Computed values

| Crystal | Space group | Case | Functional | Remark | Result |
|---|---|---|---|---|---|
| bare In0.5Ga0.5As(110) | - | etch step *AsH2 + *AsH → *As + AsH3(g) (AsH3 forming from AsH2 and a neighbouring AsH; once the site has reacted with 3 HF), 1.46 nm² cell | r²SCAN+rVV10 | not checked against measurements; the alloy is an ordered stand-in; the initial surface may have a lower form | net reaction energy after product desorption 1.53 eV; reaction energy to the adsorbed products, before desorption 0.69 eV |
| gas-phase dissociative ionization e⁻ + Co(CO)2(NO)(CNMe) → Co(CO)(NO)(CNMe)⁺ + CO + 2 e⁻ | - | CNMe: methyl isocyanide | B2GP-PLYP-D3(BJ)//ωB97X-D3(BJ) | not checked against measurements | thermodynamic energy threshold E_thr at 0 K 7.91 eV |
| AlMe2Cl adsorbed on graphite(0001) | - | associative (non-dissociative) adsorption at 0.77 nm⁻² | r²SCAN+rVV10 | - | surface preparation energy (distortion to the adsorption geometry) 0.01 eV; adsorbate distortion energy 0.04 eV; interaction energy (E_int) of the distorted fragments, adsorbate and surface -0.61 eV; nonlocal dispersion component of E_ads -0.36 eV |
| dissociation of gaseous TaCl₂(OH)⁺ into TaCl(OH) and Cl⁺ | - | - | ωB97M-V//ωB97X-D3(BJ) | not checked against measurements; a ground state's spin is unsure | dissociation energy D_0 10.79 eV |
| atomic H adsorbed on hydroxylated anatase TiO2(001), with 4.7 terminal OH per nm² | - | coverage of 0.78 × 10¹⁴ cm⁻² | RPBE-D3//r²SCAN+rVV10 | not checked against measurements; a self-trapped state could be lower; the gap nearly closes, so it's sensitive to the cell and method; the real surface's reconstruction is left out | adsorption energy, negative when adsorption is favourable -2.36 eV; E_ads (vs. ½ H₂) -0.07 eV |
| zinc blende Al0.75Sc0.25N with In on 2.08% of the cation sites | - | stress-free, one quasi-random Al35Sc12InN48 cell | LDA | not checked against measurements | ΔE vs. wurtzite (B4) 94.9 meV per formula unit |
| amorphous SiO2 with 4.1 OH per nm² | - | Co atom (in a molecule with no bond to the surface; bonded to 5 C and Co; one of 2 alike) of intact adsorbed dicobalt hexacarbonyl tert-butylacetylene, coverage 0.69 per nm² | r²SCAN ΔSCF on r²SCAN+rVV10 geometries | not checked against measurements; one small patch, and a learned potential made the glass; the surface is metastable, as it has a lower form; less sure for a transition metal in a compound | core-level Co 2p3/2 binding-energy shift (relative to Co bonded to 5 C and Co in gaseous CCTBA) -0.63 eV; initial-state part of the Co 2p3/2 shift (relative to Co bonded to 5 C and Co in gaseous CCTBA) 0.00 eV; final-state (screening) part of the Co 2p3/2 shift (relative to Co bonded to 5 C and Co in gaseous CCTBA) -0.63 eV |
| amorphous TiSi2O6 | - | reaction Ti-O + H2O → Ti-OH + H-O of one molecule with one Ti-O bond, at one 1.79 Å bond picked as typical, with the attacked Ti bonded to 4 O, and the leaving O to 1 Si and 1 Ti at an angle of 165° to the bond | rev-vdW-DF2 on r²SCAN+rVV10 geometries | the same calculation in r2SCAN+rVV10 missed its lab check on reaction energies; a learned potential made the glass; other bonds change too; the search is unsure in glasses with a metal; the attacked bond doesn't fully break; counted from a lower form of the glass | reaction energy relative to the gas-phase molecule and the pristine glass (negative = exothermic) 0.10 eV |
| amorphous SiBCN with 8 at.% H (Si28B24N54C8H10 model) | - | reaction Si-C + H2 → Si-H + H-C of one molecule with one Si-C bond, scission of a representative 1.96 Å bond, with 3 N and 1 C around the attacked silicon and 1 B and 3 Si around the leaving carbon, whose other bonds lie 80°, 108° and 134° from it | rev-vdW-DF2 on r²SCAN+rVV10 geometries | not checked against measurements; the glass is a bond-switching model; this glass's gap and easiest reactions may be those of defects | initial-state energy (molecule next to the bond) referenced to the free gas and the bare glass 2.52 eV |
| gas-phase ion-pair formation e⁻ + ReO2Me → ReO2⁻ + CH3⁺ + e⁻ | - | - | CCSD(T)//ωB97X-D3(BJ) | not checked against measurements; some of this molecule's thresholds have a large triples correction | thermodynamic energy threshold E_thr at 0 K 10.73 eV |
| Ga in place of one Si atom 3.0 Å below the Co/Si-terminated CoSi(100) surface | - | - | rev-vdW-DF2 | this method missed its lab check on pure metals; the clean slab may be magnetic | E_form(Ga_Si) with respect to GaH₃(g) − 3/2 H₂(g) and solid Si -0.74 eV |
| Rh | Fm-3m | open step along [11-2] on the (111) surface, unreconstructed, one layer high, from the vicinal (354) surface with terraces 10.7 Å wide, for the Rh atom with 8 neighbours within 3.20 Å | PBEsol | - | displacement u⊥ from the bulk lattice site (normal to the vicinal plane, positive outwards) -0.10 Å; mean signed deviation of bond lengths from their bulk values -1.3 %; centre of the occupied d band (εd − EF) -2.49 eV |